First-principles data

At the r2SCAN+rVV10 level, a 4-atom Pt cluster on monolayer MoSe2 (lowest heaped or upright form) shows a shortest Pt-Pt bond length in the cluster of 2.54 Å, a shortest distance to a surface Se atom of 2.32 Å, a Bader net charge on the supported cluster (positive = electron-deficient) of -0.24 e, a total Hirshfeld spin moment of the cluster of 1.8 μB and an E_adh (vs. isolated cluster at its as-adsorbed geometry, positive if bound) of 4.50 eV.